potassium sodium zinc arsenide KNaZn2As2 (P-3m1, no. 164), on the lattice of KNaZn2P2 by PBE0-1/3 → calculated Eg^dir 2.709 eV
GeSi3 (R-3, no. 148), +1% uniaxial strain along [0001] by optB86b-vdW → density of states N(E) averaged over approximately EF ± 0.2 eV 0.093 states/eV per atom
Cu-Rh-Pt compound Cu3Rh2Pt (P3m1, no. 156), on the lattice of Ru3Rh2Pt by vdW-DF-C09 → calculated energy gap 0.00 eV
CaMg2Pt2 (I4/mmm), on the lattice of CaMg2Au2 by HSE06 → calculated energy gap 0.00 eV
potassium lanthanum mercury bromide KLaHgBr6 (P312, no. 149), at 1 GPa by HSEsol → average volume per atom 34.5 Å³ per atom
Ti-Ta-Mo-Al compound TiTaMoAl (F-43m, no. 216) by PBEsol → ΔHf -0.22 eV per atom
Ba2HfPtO6 (Fm-3m) by WC (remark: doubtful) → CBM effective mass 0.48 m_e
potassium lithium sulfide KLiS (P63/mmc, no. 194) by LDA → calculated energy gap 2.89 eV
MgHgZn2S4 (R3m), +2.4% biaxial strain in the (0001) plane by PET-MAD-S 1.6+D3(BJ) (machine-learned potential) → elastic strain energy 8.593 meV per atom, ⟨σ∥⟩ (tension positive) 2.612 GPa
B7N6Sb (R3m, no. 160) by LDA → calculated energy gap 0.00 eV
CdZn3Se2Te2 (Pm, no. 6), -3.6% biaxial strain in the (010) plane by PET-MAD-S 1.6 (machine-learned potential) → softest optical mode frequency at q = 0 (negative if unstable) 38.51 cm^-1
SrHfAu2 (P4/mmm), on the lattice of SrHfPd2 by PBEsol → density of states N(E) averaged over approximately EF ± 0.2 eV 0.781 states/eV per atom
rubidium aluminum fluoride Rb2AlF6 (P-3m1, no. 164), on the lattice of K2AlF6 by PBEsol → density of states N(E) averaged over approximately EF ± 0.2 eV 1.529 states/eV per atom
scandium indium aluminum nitride ScInAl2N4 (P2/m, no. 10) by PBEsol → hole effective mass (harmonic mean over directions) 0.550 m_e, G_Hill 146.4 GPa, Young's modulus (Voigt–Reuss–Hill average) 360.5 GPa, ν (Hill average) 0.231, vL (polycrystal) 8.671 km s⁻¹
Zr-Cr-Ir-Pt compound Zr6Cr3Ir2Pt (Cmmm, no. 65) by r²SCAN → mean nearest-neighbour (NN) distance of iridium for a coordination number of 14 3.033 Å
Ta4ZnC2P (P-6m2) by LAK → ΔHf -0.60 eV per atom